Calculated properties

When ScV$_{2}$O$_{6}$ (space group P$\bar{1}$) is calculated with r2SCAN+U, the formation energy is -2.81 eV per atom.
We ran HSE on Ba$_{5}$(BO$_{3}$)$_{3}$(CN) (space group C222$_{1}$) and found that its computed band gap is 5.07 eV.
When BiScO$_{4}$ (space group I4$_{1}$md) is calculated with r2SCAN+rVV10, the formation energy is -2.18 eV per atom.
We ran HSE on CaPbTe$_{2}$ (space group R$\bar{3}$m) and found that its computed least direct gap is 2.04 eV.